First-principles data

Calculations on one HCl molecule in phosphosilicate glass (P/Si molar ratio 0.125, simulated as Si$_{32}$P$_4$O$_{74}$) (at one cell's lowest site, centred 3.22 Å from the nearest atom of the undisturbed glass, closest contact H to O 1.96 Å, at rest) with r²SCAN+rVV10 (remark: the glass is a bond-switching model; for the intact gas, which may also react with the glass) yield a net charge of the molecule from Bader analysis of -0.01 e, a molecular bond length of 1.293 angstrom, a displacement of the most displaced atom of the amorphous host of 0.03 angstrom and a strain energy of the glass network of 0.03 eV. Calculations on one CO molecule in porous organosilica glass (SiCOH) with Me/Si = 2/3 (simulation cell: Si$_{27}$C$_{18}$O$_{45}$H$_{54}$) (at one cell's lowest site, centred 2.65 Å from the nearest atom of the undisturbed glass, closest contact O to H 2.78 Å, at rest) with r²SCAN+rVV10 (remark: the glass is a bond-switching model) yield a net charge of the molecule from Bader analysis of 0.00 e, a molecular bond length of 1.136 angstrom, a displacement of the most displaced atom of the amorphous host of 0.23 angstrom and a strain energy of the glass network of 0.01 eV. With r²SCAN+rVV10, we obtain for one NH3 molecule in methylated silica glass (SiCOH) with equal numbers of methyl groups and Si atoms (simulation cell Si$_{22}$C$_{22}$O$_{33}$H$_{66}$) (at one cell's lowest site, centred 2.46 Å from the nearest atom of the undisturbed glass, closest contact H to O 2.27 Å, at rest) (remark: the glass is a bond-switching model) a net charge of the molecule from Bader analysis of -0.01 e, a largest bond distance within the molecule of 1.021 angstrom, a displacement of the most displaced atom of the amorphous host of 0.56 angstrom and a strain energy of the glass network of 0.03 eV. With r²SCAN+rVV10, we obtain for one HF molecule in borophosphosilicate glass with three B and two P to 14 Si (modelled as Si28B6P4O75) (at one cell's bottleneck, in a ring of 9 Si, 2 B, 2 P and 13 O atoms, centred 2.33 Å from the nearest atom of the undisturbed glass, closest contact H to O 1.65 Å, at the transition state) (remark: the glass is a bond-switching model; for the intact gas, which may also react with the glass) a net charge of the molecule from Bader analysis of -0.04 e, a molecular bond length of 0.960 angstrom, a displacement of the most displaced atom of the amorphous host of 0.26 angstrom and a strain energy of the glass network of 0.21 eV. With r²SCAN+rVV10, we obtain for one N2 molecule in Si$_4$O$_5$N$_2$ in non-crystalline form (at one cell's bottleneck, in a ring of 6 Si, 1 N and 5 O atoms, centred 1.98 Å from the nearest atom of the undisturbed glass, closest contact N to O 2.49 Å, at the transition state) (remark: a learned potential made the glass) a net charge of the molecule from Bader analysis of -0.05 e, a molecular bond length of 1.114 angstrom, a displacement of the most displaced atom of the amorphous host of 0.52 angstrom and a strain energy of the glass network of 0.65 eV. Calculations on one H2 molecule in amorphous Si$_{36}$N$_{22}$C$_{28}$H$_{54}$ (SiCN:H, [H] = 39 at.%) (at one cell's bottleneck, centred 2.03 Å from the nearest atom of the undisturbed glass, closest contact H to H 2.22 Å, at the transition state) with r²SCAN+rVV10 (remark: the glass is a bond-switching model) yield a net charge of the molecule from Bader analysis of 0.00 e, a molecular bond length of 0.744 angstrom, a displacement of the most displaced atom of the amorphous host of 0.24 angstrom and a strain energy of the glass network of 0.03 eV. With r²SCAN+rVV10, we obtain for one NO molecule in densified vitreous SiO$_2$ (at one cell's bottleneck, in a ring of 7 Si and 7 O atoms, centred 1.9 Å from the nearest atom of the undisturbed glass, closest contact N to O 2.23 Å, at the transition state) (remark: the glass is a bond-switching model; the search can miss sites where the gas takes an electron or reacts; a lower path may be missing) a net charge of the molecule from Bader analysis of -0.08 e, a molecular spin moment ratio μ$_{mol}$/μ$_{free}$ of 0.96, a molecular bond length of 1.168 angstrom, a displacement of the most displaced atom of the amorphous host of 0.49 angstrom and a strain energy of the glass network of 1.00 eV. Calculations on one NO molecule in organosilicate glass (SiCOH) with CH2 as a quarter of its bridges (modelled as Si32C16O48H32) (at one cell's lowest site, centred 2.93 Å from the nearest atom of the undisturbed glass, closest contact N to O 2.76 Å, at rest) with r²SCAN+rVV10 (remark: the glass is a bond-switching model; the search can miss sites where the gas takes an electron or reacts) yield a net charge of the molecule from Bader analysis of -0.03 e, a molecular spin moment ratio μ$_{mol}$/μ$_{free}$ of 0.97, a molecular bond length of 1.166 angstrom, a displacement of the most displaced atom of the amorphous host of 0.08 angstrom and a strain energy of the glass network of 0.01 eV. Calculations on one H2 molecule in Si$_2$N$_2$O in non-crystalline form (at one cell's lowest site, centred 2.46 Å from the nearest atom of the undisturbed glass, closest contact H to O 2.21 Å, at rest) with r²SCAN+rVV10 (remark: a learned potential made the glass) yield a net charge of the molecule from Bader analysis of 0.00 e, a molecular bond length of 0.747 angstrom, a displacement of the most displaced atom of the amorphous host of 0.05 angstrom and a strain energy of the glass network of 0.02 eV. Calculations on one HCl molecule in a-C:H with 36 at.% H (modeled as C$_{96}$H$_{54}$) (at one cell's lowest site, centred 2.72 Å from the nearest atom of the undisturbed glass, closest contact H to H 2.26 Å, at rest) with r²SCAN+rVV10 (remark: the glass is a bond-switching model; for the intact gas, which may also react with the glass) yield a net charge of the molecule from Bader analysis of -0.01 e, a molecular bond length of 1.291 angstrom, a displacement of the most displaced atom of the amorphous host of 0.20 angstrom and a strain energy of the glass network of 0.02 eV. Calculations on one HF molecule in H$_{12}$Si$_{108}$ model of a-Si:H with 10% H (at one cell's lowest site, centred 2.43 Å from the nearest atom of the undisturbed glass, closest contact H to H 1.60 Å, at rest) with r²SCAN+rVV10 (remark: a learned potential made the glass; for the intact gas, which may also react with the glass) yield a net charge of the molecule from Bader analysis of -0.06 e, a molecular bond length of 0.944 angstrom, a displacement of the most displaced atom of the amorphous host of 0.07 angstrom and a strain energy of the glass network of 0.01 eV. With r²SCAN+rVV10, we obtain for one HCl molecule in Si$_{40}$O$_{40}$N$_{18}$C$_{10}$H$_{14}$ model of amorphous SiOCN with 11 at.% hydrogen (at one cell's lowest site, centred 2.7 Å from the nearest atom of the undisturbed glass, closest contact H to O 1.74 Å, at rest) (remark: the glass is a bond-switching model; for the intact gas, which may also react with the glass) a net charge of the molecule from Bader analysis of -0.03 e, a molecular bond length of 1.317 angstrom, a displacement of the most displaced atom of the amorphous host of 0.99 angstrom and a strain energy of the glass network of 0.04 eV. Calculations on one H2O molecule in amorphous Si$_{46}$N$_{32}$C$_{26}$H$_{28}$ (SiCN:H, [H] = 21 at.%) (at one cell's bottleneck, in a ring of 4 Si, 3 C and 1 N atoms, centred 1.4 Å from the nearest atom of the undisturbed glass, closest contact H to C 1.51 Å, at the transition state) with r²SCAN+rVV10 (remark: the glass is a bond-switching model; for the intact gas, which may also react with the glass; a lower path may be missing) yield a net charge of the molecule from Bader analysis of -0.21 e, a largest bond distance within the molecule of 1.027 angstrom, a displacement of the most displaced atom of the amorphous host of 0.90 angstrom and a strain energy of the glass network of 2.71 eV. With r²SCAN+rVV10, we obtain for one Cl2 molecule in organosilicate glass (SiCOH) with CH3/Si = 1/3 (Si$_{30}$C$_{10}$O$_{55}$H$_{30}$ model) (at one cell's lowest site, centred 2.61 Å from the nearest atom of the undisturbed glass, closest contact Cl to H 2.73 Å, at rest) (remark: the glass is a bond-switching model) a net charge of the molecule from Bader analysis of -0.02 e, a molecular bond length of 1.988 angstrom, a displacement of the most displaced atom of the amorphous host of 0.38 angstrom and a strain energy of the glass network of 0.03 eV. Calculations on one H2 molecule in amorphous silicon oxycarbide with 9% C and no H (modelled as Si42C10O64) (at one cell's lowest site, centred 3.05 Å from the nearest atom of the undisturbed glass, closest contact H to O 2.75 Å, at rest) with r²SCAN+rVV10 (remark: the glass is a bond-switching model) yield a net charge of the molecule from Bader analysis of 0.00 e, a molecular bond length of 0.747 angstrom, a displacement of the most displaced atom of the amorphous host of 0.06 angstrom and a strain energy of the glass network of 0.00 eV. Calculations on one NH3 molecule in a-SiN:H ([H] = 20 at.%, cell composition Si$_{44}$N$_{62}$H$_{26}$) (at one cell's lowest site, centred 2 Å from the nearest atom of the undisturbed glass, closest contact N to H 1.86 Å, at rest) with r²SCAN+rVV10 (remark: the glass is a bond-switching model; for the intact gas, which may also react with the glass) yield a net charge of the molecule from Bader analysis of 0.03 e, a largest bond distance within the molecule of 1.022 angstrom, a displacement of the most displaced atom of the amorphous host of 0.11 angstrom and a strain energy of the glass network of 0.08 eV. Calculations on one HCl molecule in hydrogenated amorphous silicon carbide (SiC:H) with 42% H (modelled as Si40C44H60) (at one cell's bottleneck, in a ring of 10 Si and 10 C atoms, centred 1.63 Å from the nearest atom of the undisturbed glass, closest contact H to H 1.46 Å, at the transition state) with r²SCAN+rVV10 (remark: the glass is a bond-switching model; for the intact gas, which may also react with the glass) yield a net charge of the molecule from Bader analysis of -0.07 e, a molecular bond length of 1.317 angstrom, a displacement of the most displaced atom of the amorphous host of 1.24 angstrom and a strain energy of the glass network of 1.42 eV. With r²SCAN+rVV10, we obtain for one H2 molecule in Nb$_2$O$_5$ in non-crystalline form (at one cell's bottleneck, in a ring of 6 Nb and 6 O atoms, centred 2.01 Å from the nearest atom of the undisturbed glass, closest contact H to O 2.27 Å, at the transition state) (remark: a learned potential made the glass; bonds of the glass change) a net charge of the molecule from Bader analysis of 0.00 e, a molecular bond length of 0.743 angstrom, a displacement of the most displaced atom of the amorphous host of 0.62 angstrom and a strain energy of the glass network of 0.13 eV. With r²SCAN+rVV10, we obtain for one N2 molecule in amorphous SiBCN with 8% H (modelled as Si28B24N54C8H10) (at one cell's bottleneck, in a ring of 8 Si, 3 B and 11 N atoms, centred 1.91 Å from the nearest atom of the undisturbed glass, closest contact N to H 2.21 Å, at the transition state) (remark: the glass is a bond-switching model; for the intact gas, which may also react with the glass) a net charge of the molecule from Bader analysis of -0.06 e, a molecular bond length of 1.113 angstrom, a displacement of the most displaced atom of the amorphous host of 0.50 angstrom and a strain energy of the glass network of 0.35 eV.